At the harmonic transition-state theory on RPBE//rev-vdW-DF2 level, CH₃Cl* → CH₃* + Cl* on Ni(111) (remark: the reactant is unbound in this method, so this means little) shows a log10 of the forward rate constant in s⁻¹ at 200 °C of 7.6, a log10 of the forward rate constant in s⁻¹ at 300 °C of 8.7 and a log10 of the forward rate constant in s⁻¹ at 400 °C of 9.4. According to rev-vdW-DF2//r2SCAN+rVV10, the reaction Ru(tmm)(CO)3 → Ru(tmm)(CO)2* + CO* (Ru(tmm)(CO)3 = tricarbonyl(trimethylenemethane)ruthenium) at a full inhibitor layer of acetic acid (bound by AcOH → C2H3O2* + ½ H2; 7.6 per nm²) on clean Ru(0001) surface (1.57 nm² surface unit cell) (remark: not checked against measurements; a surface atom is drawn up, over an unknown barrier; from a constrained structure, not a true saddle; its electronic state is in doubt; other bonds change too) has an ETS relative to the separated reactants of 6.02 eV, an Ea from the adsorbed state of 6.32 eV and a shift of the transition-state energy by the inhibitor, inhibited less uninhibited surface, each at its best site of 9.36 eV. According to scalar-relativistic r2SCAN, an isolated neutral Se–Rh atom pair (interaction energy as a fraction of the bare internuclear repulsion, lowest state identified) (remark: not checked against measurements) has an interatomic screening function at 1.3 Å separation of 0.00227, an interatomic screening function at 1.4 Å separation of 0.00143, an interatomic screening function at 1.5 Å separation of 0.000844, an interatomic screening function at 1.6 Å separation of 0.000436, an interatomic screening function at 1.8 Å separation of -5.12e-05 and an interatomic screening function at 2 Å separation of -0.000268. At the transition-state theory on r2SCAN+rVV10 level, the reaction OH* + aniline → NHPh* + H2O on model native oxide of Cu: Cu₂O(100), bridging OH coverage 5.6 per nm² (1.43 nm² surface unit cell, gas-phase pressure of 10 Pa) (remark: this method missed its lab check on sticking probabilities) shows an activation energy of the reaction from the adsorbed state, from the local Arrhenius slope at 250 °C of 0.52 eV, a log10(A / s⁻¹) for the reaction from the adsorbed state at 250 °C of 12.3, a log10 of the rate constant from the adsorbed state in s⁻¹ at 250 °C of 7.3, a log10 of the rate constant of the reverse reaction in s⁻¹ at 250 °C of 6.5 and a log10 of the reactive uptake coefficient at 250 °C of -2.4. According to DFT (r2SCAN), a Ga atom (bonded to 4 O; 3.84 Å from the defect) at an O vacancy (charge 0; the missing O was bonded to 2 In, 1 Ga and 1 Zn; nearest metals Zn at 1.7 Å, Ga at 1.7 Å, In at 2.6 Å, In at 3.0 Å and In at 3.7 Å) in amorphous 3:2:1 indium-gallium-zinc oxide (remark: such values missed their lab check; a learned potential made the glass) has a ⁷¹Ga quadrupolar coupling constant C_Q of -14.6 MHz and an electric field gradient asymmetry parameter of 0.73. According to HSE06 ΔSCF, an O atom (bonded to 4 Hf at 2.09 to 2.26 Å; 5.3 Å into the orthorhombic HfO2 from the interface) in a stack of HfO₂ (orthorhombic, (100) orientation) on SiO₂ (amorphous) (remark: atoms' shifts narrowly missed their lab check; one small model of the interface) has an O 1s XPS chemical shift referenced to the mean line in the interior of the orthorhombic HfO₂ of 0.27 eV. According to RPBE, P segregated to the coincidence interface between Ru(0001) and Ta-terminated TaN(0001) in the WC structure (1.01 nm² of interface per solute atom, surface cell ratio 16:13, relative rotation 13.9°, residual TaN strain 2.2% / 2.2%) (remark: the same calculation in r2SCAN missed its lab check; an idealized interface, with no sites tried inside the TaN; the conductor would break within itself first) has a change in Griffith work of interfacial separation per solute atom (Rice-Wang, negative if embrittling), solute on the ruthenium fracture surface of -1.11 eV. At the rev-vdW-DF2 level, Al_6 on clean MgO(100) (not reacted with the substrate) (remark: the same calculation in r2SCAN+rVV10 missed its lab check) shows an energy of the heaped or upright form less the flat-lying form of 0.14 eV.